Computed values

Task: estimate the HSE06@PBE result for a 2D slab of tin selenide (SnSe).
Answer: ionization potential 4.31 eV

Task: estimate the RPBE result for a 2D slab of AuAlSe₂ (+3% biaxial strain in its plane) (remark: doubtful).
Answer: ionization potential 5.34 eV

Task: estimate the r2SCAN+rVV10 result for a 2D slab of Cr₂IBr₅ (-2% biaxial strain in its plane) (remark: doubtful).
Answer: ionization potential 6.60 eV

Task: estimate the PBE result for a 2D slab of WMoSe₄ (on the lattice of WMoS4).
Answer: ionization potential 4.97 eV

Task: estimate the r2SCAN result for a 2D slab of In₂Ga₂Se₃Te (+1.5% biaxial strain in its plane) (remark: doubtful).
Answer: ionization potential 5.67 eV

Q: What does HSE06 give for a sheet of SnGeBi4Te8 (+2% uniaxial strain along a shortest lattice vector)?
A: The ionization potential is 5.25 eV.

Q: What does HSE06@PBE give for a 2D slab of WMoTe₄ (+0.8% biaxial strain in its plane) (remark: doubtful: the k-points may have missed a band edge, or a crossing of bands)?
A: The ionization potential is 4.96 eV.

Q: What does LDA give for a 2D slab of GeSb₂SeTe₃ (-0.5% uniaxial strain along a shortest lattice vector) (remark: doubtful: the k-points may have missed a band edge, or a crossing of bands)?
A: The ionization potential is 5.22 eV.

Q: What does r2SCAN give for a 2D slab of Cr₂I₂ClBr₃ (-0.5% biaxial strain in its plane) (remark: doubtful)?
A: The ionization potential is 6.72 eV.

Task: estimate the r2SCAN result for a sheet of GeSb2S4 (-0.5% biaxial strain in its plane) (remark: doubtful).
Answer: ionization potential 5.05 eV

Q: What does LDA give for a 2D slab of Sb₂SeTe₂ (remark: doubtful)?
A: The ionization potential is 5.71 eV.

Task: estimate the LDA result for a 2D slab of SnGeSSe (+1% biaxial strain in its plane) (remark: doubtful).
Answer: ionization potential 4.96 eV

Task: estimate the PBE0@PBE result for a sheet of In2SeS.
Answer: ionization potential 7.00 eV

Task: estimate the WC result for a 2D slab of potassium fluoride (KF).
Answer: ionization potential 5.99 eV

Task: estimate the LDA result for a 2D slab of copper(I) bromide (CuBr) (on the lattice of CuI).
Answer: ionization potential 5.44 eV

Q: What does HSE06@PBE give for a 2D slab of lead chloride (PbCl₂)?
A: The ionization potential is 7.90 eV.